First-principles data

the third transition state in the aqueous oxidation of the Si-As bond of Si(OH)3-AsH2 (a cluster model of arsenic-doped silicon) by H2O2 (3 further explicit waters, etchant at 1 mol/L, multistep oxidation; at this point: As-O forms, Si-As breaks, O-O breaks and H transfer) was studied in ωB97M-V/SMD//B3LYP-D4, where its Si-As WBO (bond to leaving group) equals 0.66, its IAO net charge q(Si) of the central atom equals 1.67 e and its charge of the departing As atom in the intrinsic atomic orbital basis equals -0.21 e.

Within LAK with a full core hole on r²SCAN geometries, an O atom (neighbours Ga at 1.91 Å (which has 4 O), Ga at 1.96 Å (5 O), Ga at 1.97 Å (3 O), In at 2.47 Å (6 O); 3.25 Å from the defect) at an O vacancy (charge 0; the missing O was bonded to 1 Ga and 3 Zn; nearest metals Ga at 1.5 Å, Zn at 1.5 Å, Zn at 2.6 Å, Zn at 2.7 Å and Ga at 3.6 Å) in amorphous InGaZnO4 (a-InGaZnO4) (spectral broadening 1 eV, measured ZnO peak used as the energy calibration standard) (remark: such values missed their lab check; a learned potential made the glass) is found to have an E_onset (O K-edge, σ = 0.25 Mb) of 532.54 eV, a normalized first moment of the O K-edge XAS spectrum over 528–548 eV of 538.84 eV, a X-ray absorption peak energy Ep (O K edge, 1st of 3 peaks) of 535.0 eV, an E_peak (O K-edge XAS, 2nd of 3 peaks) of 537.5 eV and a photon energy at the 3rd of 3 O K-edge absorption maxima of 539.2 eV.

Within r²SCAN+rVV10, monoclinic ZrO2 of space group P21/c doped with Y (12.5% of cation sites) and Ce (6.25% of cation sites), compensated by vacancies on 3.12% of O sites (zero stress, one Zr26Y4Ce2O62 special quasirandom structure (SQS)) is found to have an effective coordination number of oxygen of 3.4 and a mean bond length at O sites of 2.156 Å.

Within PBEsol + Boltzmann transport with a constant mean free path, Zr2Ni7 (C2/m) (r2SCAN-relaxed structure, a < c < b) (remark: the same calculation in r2SCAN missed its lab check) is found to have an effective carrier density derived from the magnitude of the averaged Hall coefficient at 295 K of 5.62 ×10²² cm⁻³ and a Hall mobility at 295 K divided by the mean free path in nm of 0.846 cm²/Vs.

the B_Si substitutional defect at the (011) twin boundary in MnP-type NiSi (1 solute atom per 0.66 nm²) was studied in DFT (PBEsol) (remark: not checked against measurements), where its solute segregation energy to the energetically preferred site from a substitutional site in bulk NiSi (negative if bound) equals -0.20 eV.

the reaction Ti(N(CH3)2)* + H* → Ti* + HN(CH3)2* on Si-terminated C54-TiSi2(111) was studied in RPBE//rev-vdW-DF2 (remark: this method puts whole depositions too far uphill), where its reaction energy with each species adsorbed separately equals 0.65 eV.

Within transition-state theory on rev-vdW-DF2//r²SCAN+rVV10, the reaction Hf(NMe2)4 → Hf(NMe2)3* + NMe2* (Hf(NMe2)4 = tetrakis(dimethylamido)hafnium) at a full inhibitor layer of 3-hexyne (bound by hexyne → C6H9* + ½ H2; 3.4 per nm²) on bare W(110) (1.48 nm² cell, gas at 10 Pa) (remark: not checked against measurements; from a constrained structure, not a true saddle; the final products' energy is unknown; with estimated vibrations) is found to have a log10 of the net rate per site in s⁻¹ at 150 °C, ignoring competing reactions of -44.6, a log10 of the net rate per site in s⁻¹ at 250 °C, ignoring competing reactions of -37.4 and a log10 of the net rate per site in s⁻¹ at 350 °C, ignoring competing reactions of -32.5.

the (110) BCC V/(111) FCC Rh stack (layers bottom-up, max. strain 2.5%, close-packed directions parallel) was studied in LDA + Landauer transport (remark: the same calculation in r2SCAN missed its lab check; an idealized interface; its magnetic state is unsure), where its RA_↑ equals 1.29 fΩ m² and its RA of the spin-down channel alone equals 1.29 fΩ m².

the reaction Rh(cyclo[CH2CH2CHCHCH2CHCHCH])(Cp)* → Rh(Cp)* + cyclo[CH2CH2CHCHCH2CHCHCH]* on Rh(111) was studied in optB88-vdW//rev-vdW-DF2 (remark: the same calculation in rev-vdW-DF2 missed its lab check; a bond is so stretched that an adsorbate may be little more than its pieces; close to its periodic image, so may depend on the cell's size; DFT didn't follow the whole path; the saddle is mainly another motion than the bond's breaking), where its ETS − EIS, with the adsorbed reactant as initial state equals 0.93 eV.

Ta2Be (I4/mcm) (r2SCAN-optimized geometry) was studied in r²SCAN + SOC + Boltzmann transport with a constant mean free path (remark: the same calculation in r2SCAN missed its lab check), where its effective carrier density derived from the magnitude of the averaged Hall coefficient at 295 K equals 2.17 ×10²² cm⁻³ and its Hall mobility at 295 K divided by the mean free path in nm equals 2.35 cm²/Vs.

N on the C site paired with a H interstitial in 4H-SiC (P63mc) (4H polytype, 0 charge state, C site with 4 Si neighbors at 1.89 Å) was studied in r2SCAN meta-GGA, where its mean QTAIM charge q(Si) of 2 atoms 1.4 Å from the centre of the defect equals 2.76 e, its mean QTAIM charge q(C) of 2 atoms 2.5 Å from the centre of the defect equals -2.70 e, its mean QTAIM charge q(C) of 2 atoms 2.6 Å from the centre of the defect equals -2.72 e, its mean QTAIM charge q(Si) of 2 atoms 2.6 Å from the centre of the defect equals 2.79 e, its Bader charge of one Si atom 2.7 Å from the defect center equals 2.73 e and its Bader charge of one Si atom 2.8 Å from the defect center equals 2.73 e.

A surface Si atom (bonded to Cl and 2 Si, and to O of the adsorbate; 1.9 Å below the adsorbate-free surface's top heavy atom) beside reacted MeCHO (inserted into a surface Si-Si bond) on Si(100)-(2×1):Cl with Cl–Si–Si–Cl dimers (coverage 0.85 × 10¹⁴ cm⁻²) was studied in HSE06 ΔSCF on r²SCAN+rVV10 geometries (remark: other products may be lower), where its EB(Si 2p3/2) (adsorbate-free surface E_vac = 0, calibrated to one experimental line) equals 106.55 eV and its silicon 2p3/2 core-electron binding energy shift (ΔCEBE) from the same level in the substrate equals 1.48 eV.

Slip by 1/2[1-10] on (111) in Pt3Ti (Pm-3m) (between atomic planes 2.26 Å apart) was studied in PBEsol on r²SCAN geometries (remark: not checked against measurements), where its unstable stacking fault energy γ_usf with in-plane relaxation also allowed equals 725 mJ/m².

Within PBEsol ΔSCF on r²SCAN+rVV10 geometries, a C atom (bonded to H and 2 C, and to Ta of the surface) of intact adsorbed acetylacetone (enol) on bare cubic TaN(100), distorted (coverage 0.65 per nm²) (remark: not checked against measurements; the thin slab distorts; the surface is metastable, as it has a lower form; the slab is probably too thin, so it may be 0.4 eV off; at best metastable, as a reacted form is lower) is found to have a core-level C 1s binding-energy shift (relative to C bonded to H and 2 C in gaseous Hacac, after adding the adsorbate-free surface's work function) of -1.98 eV.

Within scalar-relativistic LDA, an isolated neutral Mg–Ca atom pair (different orbitals for different spins, lowest state found) (remark: unlike r2SCAN's) is found to have a net number of unpaired electrons at 0.125 Å of 0.00, a net number of unpaired electrons at 0.15 Å of 0.00, a net number of unpaired electrons at 0.8 Å of 2, a net number of unpaired electrons at 0.9 Å of 2, a net number of unpaired electrons at 1 Å of 2 and a net number of unpaired electrons at 2.2 Å of 2.

the gas-phase ion-pair formation e⁻ + AlCpCl2 → AlCpCl⁺ + Cl⁻ + e⁻ was studied in CCSD(T)//ωB97X-D3(BJ) (remark: not checked against measurements), where its reaction threshold energy from thermochemistry at 0 K equals 7.20 eV.

Cr(CO)6 adsorbed on Ru(0001)-(2×2)-O with 0.25 ML O in hcp hollows (coverage 0.99 per nm², reacted: split into CrC5O5 (on Ru) and CO (on Ru), 1 Cr-C bond opened) was studied in r²SCAN+rVV10 (remark: not checked against measurements; other products may be lower), where its E_ads for reactive adsorption from the gas phase (negative if exothermic) equals -3.45 eV.

Within scalar-relativistic ωB97M-V, an isolated neutral K–Ta atom pair (lowest state found, E(AB) − E(A) − E(B)) (remark: not checked against measurements; lacks spin-orbit coupling, which matters here) is found to have a V(r = 1.6 Å) of 13.44 eV, a V(r = 1.8 Å) of 6.275 eV, a V(r = 2 Å) of 3.062 eV, a V(r = 2.2 Å) of 1.557 eV, a V(r = 2.4 Å) of 0.596 eV and a V(r = 2.6 Å) of 0.007 eV.

the CH5N molecule in water (singlet; ligand, in any protonation state: methylamine) was studied in B3LYP-D4/C-PCM with 12 explicit outer waters, where its mean H-bond count with outer waters (solute as donor) equals 0.7 and its average number of hydrogen bonds accepted from outer-sphere water molecules equals 1.

gaseous Co(HCOO)Cp was studied in r²SCAN-D4//ωB97X-D3(BJ), where its energy of the doublet relative to the quartet equals 0.2 kJ/mol.

Within HSE06 on r²SCAN+rVV10 geometries, a free-standing (001) slab of monoclinic (P21/c) HfO2 with 6 cation layers (surface loading of 1 H2O for every 26 Å² of each face) (remark: the same calculation in r2SCAN+rVV10 missed its lab check) is found to have a surface energy per unit area (mean of both faces, relative to the crystal and free H2O at 0 K) of 0.46 J/m^2 and a total-energy change on adsorption per H2O added to the pristine slab (negative if stabilizing) of -1.898 eV.

gaseous RuCl(CO) (name: carbonylchlororuthenium) was studied in B2GP-PLYP-D3(BJ)//ωB97X-D3(BJ) (remark: not checked against measurements; a ground state's spin is unsure), where its vertical ionization energy equals 9.40 eV, its adiabatic ionization energy equals 8.60 eV, its VEA equals 2.46 eV and its adiabatic electron affinity (EA_a) equals 2.70 eV.

gaseous Bi(NCO)3 was studied in PBE0-D3(BJ), where its electric dipole moment equals 5.90 D, its HOMO energy, E_HOMO equals -8.62 eV, its calculated HOMO/LUMO gap, ΔEH-L equals 6.68 eV, its ZPE equals 102.9 kJ/mol, its entropy at 298 K and standard pressure equals 455 J/(mol K) and its wavenumber of the strongest IR-active mode in the harmonic approximation equals 2296 cm^-1.

Within r2SCAN meta-GGA, the jump of one host Al atom into a neighboring Al vacancy in Al2Lu (Fd-3m) (2.72 Å jump with fractional vector 0.25, 0, 0.25) (remark: not checked against measurements) is found to have a migration energy Em of 0.84 eV.

Se on Ge's site in GeSi3 (P-4m2) (an ordered alloy, with the pure elements as reservoirs) was studied in r²SCAN with HSE06 band edges (remark: not checked against measurements), where its defect formation energy at mid-gap equals 1.25 eV and its stable charge state q at midgap EF equals 1 e.

Within rev-vdW-DF2, SiI3OC(CH3)(CHC(CH3)(O)) adsorbed on Ru/Si-terminated CsCl-type RuSi(110) (remark: a lower, chelated state may have been missed) is found to have a change in zero-point vibrational energy (ZPVE) upon adsorption of -0.02 eV, a total net Bader charge summed over the adsorbate atoms of -0.87 e, a work function shift on adsorption at 1 adsorbate per 1.7 nm² of -0.80 eV and a top harmonic vibrational frequency of the adsorbed species of 3053 cm^-1.

*Al(C2H5)2 + *TiBr4 → *Al(C2H5)2Br + *TiBr3 on Al-terminated Al3Ti(110) was studied in rev-vdW-DF2 (remark: this method missed its lab check; the program warned about an electronic state; a reactant or product has no intact minimum), where its activation barrier with respect to the separately adsorbed reactants equals 0.35 eV.

Within collision theory for hard spheres 5 Å across, the gas-phase oxidative addition of HCl to Ir(Me-amd)(CO) to give IrH(Me-amd)Cl(CO) (Me-amd: N,N'-dimethylacetamidinate) (remark: not checked against measurements; no saddle was found, and the real rate may be far lower; may be far slower at low pressure) is found to have a log10 of an upper limit on the rate constant (cm³ molecule⁻¹ s⁻¹) at 100 °C in the high-pressure limit of -9.4, a log10 of an upper limit on the rate constant (cm³ molecule⁻¹ s⁻¹) at 200 °C in the high-pressure limit of -9.4, a log10 of an upper limit on the rate constant (cm³ molecule⁻¹ s⁻¹) at 300 °C in the high-pressure limit of -9.3 and a log10 of an upper limit on the rate constant (cm³ molecule⁻¹ s⁻¹) at 400 °C in the high-pressure limit of -9.3.

Within rev-vdW-DF2, adsorbed MoHCl3 on Mo(110) (remark: some starts fell apart, so it may be short-lived) is found to have a total net Bader charge summed over the adsorbate atoms of -1.37 e, a work function shift on adsorption at 1 adsorbate per 1.12 nm² of -0.14 eV and a top harmonic vibrational frequency of the adsorbed species of 1405 cm^-1.

the aqueous oxidation of the Si-Si bond of SiH-Si under the dimer of a nine-atom cage cut from Si(100) and capped with H (a cluster model of silicon) by peracetic acid (etchant conc. 1 M, single-step oxidation, 3 added explicit H₂O) was studied in r²SCAN-D4/SMD//B3LYP-D4 (remark: this method missed its lab check), where its ΔGRC relative to isolated reactants (T = 25 °C) equals 23.1 kJ/mol, its Gibbs energy of the transition state relative to the separated reactants (2 Si-O bonds form, Si-Si breaks, O-O breaks and 4 H transfers, 25 °C) equals 71.7 kJ/mol and its G(product complex) − G(separated reactants) at 25 °C equals -437.6 kJ/mol.

the gas-phase dissociative electron attachment e⁻ + Co(acac)2 → Co(acac) + acac⁻ (acac: acetylacetonato) was studied in r²SCAN-D4//ωB97X-D3(BJ) (remark: not checked against measurements), where its reaction threshold energy from thermochemistry at 0 K equals 1.81 eV.

An O atom (bonded to 4 In; 3.78 Å from the defect) at interstitial H (charge -1; as H on metal; nearest metals In at 1.8 Å, Zn at 1.9 Å, Ga at 2.7 Å, In at 2.9 Å and In at 3.3 Å) in amorphous multicomponent oxide with In, Ga and Zn cations in a mole ratio of 3:1:1 was studied in LAK on r²SCAN geometries (remark: such values missed their lab check; a learned potential made the glass; usually not the lowest form at this charge), where its ¹⁷O quadrupolar coupling constant C_Q equals -1.52 MHz.